r²SCAN on HSE06 geometries run on hexagonal GaN, V_Ga, charge -1, spin 1, about Cs symmetry, nucleus: Ga with 4 N at 1.92 to 1.95 Å, 1.93 Å from the atom with the most spin, mean of 2 alike finished: atomic spin population (Voronoi partitioning) = -0.004 electrons
r²SCAN on HSE06 geometries run on C (#227), Ti_C, charge -1, spin 1/2, about D2d symmetry, nucleus: C with 4 C at 1.54 to 1.56 Å, 2.96 Å from the atom with the most spin, mean of 4 alike finished: atomic spin population (Voronoi partitioning) = 0.000 electrons